First-principles data

PbGeO4 (space group Cmmm)
functional: SevenNet-0+D3(BJ) (machine-learned potential)
energy of formation: -1.25 eV per atom

CaZn₅O₆ (space group P3m1, #156)
functional: r2SCAN meta-GGA
lowest optical phonon at the zone centre (negative if imaginary): 27.77 cm⁻¹

TaVCN (space group Pmm2, #25), uniaxial [100] strain of -1.5%
functional: DFT (PBE)
volume: 10.0 Å³ per atom

ordered Ga₀.₅Al₀.₅P (space group P-4m2, #115)
functional: DFT (PBE)
volume: 20.9 Å³ per atom